Q: What does HSE06 give for a neutral missing Y atom (v(Y)) (next to 3 Ga and 5 Zn) in GaZn₃Y₄ in R3̄m, rhombohedral (supercell of 32 atoms)?
A: The density of states N(E) averaged over approximately E_F ± 0.4 eV is 0.621 states/eV per atom.

Q: What does r2SCAN give for a neutral Ga vacancy (next to 2 N and 2 P) in Ga3N2P in I-4m2 (30-atom cell, from the pure elements)?
A: The ΔE_f is 2.4 eV.

Q: What does r2SCAN give for the (001) surface plane of NiRu₆Ta₅ in Immm, orthorhombic (19.1 Å thick film)?
A: The ⟨d_NN⟩ is 2.613 Å, the vertical distance between the film's topmost and bottommost nuclei is 17.54 Å and the minimum distance between any two atoms is 2.510 Å.

Q: What does r2SCAN give for the (101) surface plane of Al₃NiCo₂ in P4/mmm, tetragonal (10.7 Å thick film)?
A: The density of states N(E) averaged over approximately E_F ± 0.2 eV is 0.688 states/eV per atom.

Task: estimate the PBEsol result for ordered Zn₀.₂Cd₀.₈S in I4̄, tetragonal.
Answer: strong-absorption onset (α = 10 μm⁻¹) 2.825 eV, R(589 nm) 21.55 %, index of refraction at 589 nm 2.699, optical extinction coefficient at a wavelength of 589 nm 0.281, index of refraction at 193 nm 2.043 and optical extinction coefficient at a wavelength of 193 nm 1.834

Task: estimate the HSE06 result for the (010) surface of Hg3STe2 in Imm2 (6.7 Å film).
Answer: calculated energy gap 1.5 eV

Task: estimate the PBEsol+DMFT result for Ti₂MgO₄ in I4₁/amd, tetragonal.
Answer: long-time d-shell moment in the paramagnet (maximum over sites) 0.402 μ_B and maximum short-time (τ = 0) d-shell moment 1.347 μ_B

Task: estimate the r2SCAN+SOC result for Mo₃Nb₂ in P4/mmm, tetragonal.
Answer: density of states N(E) averaged over approximately E_F ± 0.2 eV 0.583 states/eV per atom

Q: What does r2SCAN give for Sb substituting for As in Sc3AsS2 in P-3m1 (1 in 4)?
A: The lattice parameter along the a axis is 3.776 Å, the c-axis length is 9.230 Å, the mean dopant-site bond length (CN = 6) is 2.804 Å and the atomic volume change ΔΩ/Ω_0 is 1.996 %.

Q: What does HISS give for the (100) surface of La3Ni2Ge2 in Immm (8.5 Å film)?
A: The density of states N(E) averaged over approximately E_F ± 0.2 eV is 0.567 states/eV per atom.

Task: estimate the r2SCAN+SOC result for Bi substituting for Te (site 1 of 2) in ScInTe2 in R3m (1 in 14).
Answer: density of states N(E) averaged over approximately E_F ± 0.4 eV 0.138 states/eV per atom

Task: estimate the r2SCAN result for the (010) surface of Sr2Ag2In in C2/c (12.2 Å film).
Answer: work function Φ 2.9 eV